DFT results

Crystal & Symmetry & Case & Functional & Remark & Result \\
\hline
wurtzite GaN & P63mc & Sn on Ga's site next to interstitial F, charge +1, spin 1/2, about C1 symmetry, nucleus: N with 3 Ga at 1.89 to 1.95 Å and 1 F at 2.16 Å, with the most spin & PBEsol on HSE06 geometries & - & ¹⁴N isotropic hyperfine coupling constant 23.9 MHz; ¹⁴N anisotropic hyperfine constant b (A∥ = a + 2b) 34.1 MHz; ¹⁴N NQCC 3.30 MHz; atomic spin population (Voronoi partitioning) 0.708 electrons \\
2H-aluminum nitride & - & Hf_Al-Ge_Al associate, charge -1, spin 1/2, about Cs symmetry, nucleus: N with 4 Al at 1.89 to 1.91 Å, 3.5 Å from the atom with the most spin, mean of 2 alike & r²SCAN on HSE06 geometries & in a test radical the isotropic part was over 25% off the all-electron value & ¹⁴N isotropic hyperfine coupling constant 6.77 MHz; ¹⁴N anisotropic hyperfine constant b (A∥ = a + 2b) 0.63 MHz \\
beta-silicon nitride & P6_3/m, No. 176 & point defect Hg_Si, charge -3, spin 1/2, about Cs symmetry, nucleus: N with 3 Si at 1.74 to 1.75 Å, 3.33 Å from the atom with the most spin, mean of 2 alike & r²SCAN on HSE06 geometries & this charge is never the stable one; in a test radical the isotropic part was over 25% off the all-electron value & ¹⁴N isotropic hyperfine coupling constant 3.96 MHz; ¹⁴N anisotropic hyperfine constant b (A∥ = a + 2b) 1.04 MHz \\
h-BN & P63/mmc & C on N's site next to O on N's site, at the measured lattice, charge +1, spin 1/2, about Cs symmetry, nucleus: N with 3 B at 1.40 to 1.48 Å, 2.53 Å from the atom with the most spin & DD-PBE0 on HSE06 geometries & - & ¹⁴N isotropic hyperfine coupling constant 1.51 MHz; ¹⁴N anisotropic hyperfine constant b (A∥ = a + 2b) 2.50 MHz; ¹⁴N NQCC -0.41 MHz; atomic spin population (Voronoi partitioning) 0.046 electrons \\
rutile SnO2 & P42/mnm & In on Sn's site next to N on O's site, charge +3, spin 1/2, about C1 symmetry, nucleus: N with 2 O at 1.34 to 1.36 Å and 1 In at 2.29 Å, part of the defect and with the most spin & PBEsol on HSE06 geometries & - & ¹⁴N isotropic hyperfine coupling constant 24.8 MHz; ¹⁴N anisotropic hyperfine constant b (A∥ = a + 2b) 32.0 MHz; ¹⁴N NQCC 4.77 MHz; atomic spin population (Voronoi partitioning) 0.530 electrons \\